DFT results

Crystal & Symmetry & System & Functional & Remark & Isotropic HFCC of ²⁹Si [MHz] & ²⁹Si anisotropic HFCC A$_{aniso}$ (A∥ = A$_{iso}$ + 2A_aniso) [MHz] \\
\hline
beta-Si3N4 & P63/m & C on N's site next to P on Si's site, charge -1, spin 1/2, on the N site with 3 Si at a mean 1.74 Å, about Cs symmetry, nucleus: Si with 4 N at 1.71 to 1.75 Å, 2.91 Å from the atom with the most spin, mean of 2 alike & r2SCAN on HSE06 geometries & this charge is never the stable one; the isotropic part lacks core polarization & -12.7 & -0.45 \\